Computed values

We ran PBEsol at r²SCAN's lattice on C on As's site next to C on As's site in cubic BAs (F-43m) (charge 0, Cs symmetry) (remark: the structure may be metastable in r2SCAN; further local modes may be missing) and found that its bond length C-B (the shortest at the defect, 64-site cell, one k-point) is 1.604 Å and its mean distance from C to 3 B neighbours (for the defect's C with the longer distance to its nearest B, 64-site cell, one k-point) is 1.622 Å.